At the PBEsol level, Ba3SrLi3AgAs4 (No. 8) (remark: doubtful) shows an ε_∞ (isotropic average) of 10.48 and a static refractive index n(0) averaged over directions of 3.237.
At the MACE-MPA-0 (machine-learned potential) level, Ga5N2As3 (No. 160) (at 9 GPa) (remark: without LO-TO splitting) shows a highest phonon wavenumber at q = 0 (without LO–TO splitting) of 592 cm⁻¹.
At the LDA level, Hf2Zn (No. 139) shows a cell volume per atom of 18.4 A^3/atom.
At the mBEEF level, ordered GaP0.5Sb0.5 (No. 156) (-0.5% uniaxial strain along [1-100]) shows an electronic density of states near the Fermi level (within about 0.2 eV) of 0.025 states/eV per atom.
According to r²SCAN, ScAlN2 (P3m1) (-0.75% uniaxial strain along [11-20]) has a calculated bandgap of 3.53 eV.
At the HISS level, V2AlC MAX phase (No. 194) (-1.5% biaxial strain in the (10-10) plane, other dimensions held) shows an electronic density of states near the Fermi level (within about 0.2 eV) of 0.378 states/eV per atom, a total energy per atom referenced to zero strain of 7.971 meV per atom and a mean in-plane stress σ_∥ (positive = tensile) of -8.054 GPa.
At the LDA level, RbNa2NbO4 (No. 121) (remark: doubtful: it includes the strain energy of another functional's geometry) shows a ΔH_f of -2.39 eV per atom.
According to HSE06, Au3In4 (No. 166) has an electronic density of states near the Fermi level (within about 0.2 eV) of 0.308 states/eV per atom.
According to PBEsol, Sc2InSe (No. 166) has a directionally averaged resistivity–mean free path product of 17.64 10⁻¹⁶ Ω m², a basal-plane resistivity scaling figure of merit (ρ_0λ) of 16.53 10⁻¹⁶ Ω m², a ρ × λ parallel to the c axis of 20.37 10⁻¹⁶ Ω m², a polycrystalline Poisson's ratio ν (Hill average) of 0.281, a longitudinal wave velocity of the polycrystalline aggregate of 4.844 km s⁻¹ and an aggregate shear-wave velocity V_S of 2.671 km s⁻¹.
According to HISS, SrAg2PbS4 (I-42m) (+1.5% uniaxial strain along [100]) (remark: doubtful: the cells may differ in a second way, such as a distortion that only some of them made, so their differences needn't come from the stated change) has a wavenumber of the lowest-lying optical phonon at the Brillouin zone centre (negative if imaginary) of -93.58 cm⁻¹.
According to PBEsol, Ga4AlP4As (No. 119) has a cell volume per atom of 20.7 A^3/atom.
According to LDA, NaLi2Sb (Amm2) has a ΔH_f of -0.50 eV per atom.